rubidium manganese uranium sulfide (RbMnUS3) [Cmcm, No. 63] was studied in r²SCAN+rVV10, where its mean net atomic charge of Rb from Bader analysis equals 0.83 e, its mean net atomic charge of Mn from Bader analysis equals 1.01 e, its mean net atomic charge of U from Bader analysis equals 1.94 e and its mean net atomic charge of S from Bader analysis equals -1.26 e.

barium magnesium zinc germanide (Ba2MgZn4Ge3) [P-4m2, No. 115] was studied in r²SCAN, where its mean net atomic charge of Ba from Bader analysis equals 1.20 e, its mean net atomic charge of Mg from Bader analysis equals 1.36 e, its mean net atomic charge of Zn from Bader analysis equals -0.25 e and its mean net atomic charge of Ge from Bader analysis equals -0.92 e.

Within r²SCAN+rVV10, yttrium gold tin selenide (YAuSnSe3) [Pnma, No. 62] is found to have a mean net atomic charge of Y from Bader analysis of 1.95 e, a mean net atomic charge of Au from Bader analysis of -0.08 e, a mean net atomic charge of Sn from Bader analysis of 0.96 e and a mean net atomic charge of Se from Bader analysis of -0.94 e.

Within r²SCAN, silver gold gallium antimonide (AgAu7Ga2Sb2) [I4/mmm, No. 139] is found to have a mean net atomic charge of Ag from Bader analysis of 0.27 e, a mean net atomic charge of Au from Bader analysis of -0.39 e, a mean net atomic charge of Ga from Bader analysis of 0.71 e and a mean net atomic charge of Sb from Bader analysis of 0.53 e.

Within r²SCAN, palladium bismuth phosphide (Pd3BiP) [Pnma, No. 62] is found to have a mean net atomic charge of Pd from Bader analysis of -0.13 e, a mean net atomic charge of Bi from Bader analysis of 0.45 e and a mean net atomic charge of P from Bader analysis of -0.07 e.

RbAg3CdC6N6 [P312, No. 149] was studied in r²SCAN, where its mean net atomic charge of Rb from Bader analysis equals 0.89 e, its mean net atomic charge of Ag from Bader analysis equals 0.47 e, its mean net atomic charge of Cd from Bader analysis equals 1.42 e, its mean net atomic charge of C from Bader analysis equals 0.84 e and its mean net atomic charge of N from Bader analysis equals -1.46 e.

cobalt nickel arsenide (CoNi14As) [Amm2, No. 38] was studied in r²SCAN, where its mean net atomic charge of Co from Bader analysis equals 0.20 e, its mean net atomic charge of Ni from Bader analysis equals 0.00 e and its mean net atomic charge of As from Bader analysis equals -0.20 e.

rubidium strontium cadmium sulfide (Rb2SrCd2S4) [C2/m, No. 12] was studied in r²SCAN+rVV10, where its mean net atomic charge of Rb from Bader analysis equals 0.82 e, its mean net atomic charge of Sr from Bader analysis equals 1.51 e, its mean net atomic charge of Cd from Bader analysis equals 0.81 e and its mean net atomic charge of S from Bader analysis equals -1.19 e.

orthorhombic FeLaO3 [Pnma, No. 62] was studied in r²SCAN+U, where its mean net atomic charge of La from Bader analysis equals 2.15 e, its mean net atomic charge of Fe from Bader analysis equals 1.89 e and its mean net atomic charge of O from Bader analysis equals -1.35 e.

Within r²SCAN, intermetallic TiMnRhIr [F-43m, No. 216] is found to have a mean net atomic charge of Ti from Bader analysis of 1.59 e, a mean net atomic charge of Mn from Bader analysis of 0.82 e, a mean net atomic charge of Rh from Bader analysis of -0.89 e and a mean net atomic charge of Ir from Bader analysis of -1.52 e.

Within r²SCAN, barium strontium molybdenum oxide (Ba2SrMoO6) [C2/m, No. 12] is found to have a mean net atomic charge of Ba from Bader analysis of 1.60 e, a mean net atomic charge of Sr from Bader analysis of 1.58 e, a mean net atomic charge of Mo from Bader analysis of 2.89 e and a mean net atomic charge of O from Bader analysis of -1.28 e.

Within r²SCAN, intermetallic La8Ir3PtAu4 [R-3m, No. 166] is found to have a mean net atomic charge of La from Bader analysis of 1.50 e, a mean net atomic charge of Ir from Bader analysis of -1.83 e, a mean net atomic charge of Pt from Bader analysis of -1.65 e and a mean net atomic charge of Au from Bader analysis of -1.21 e.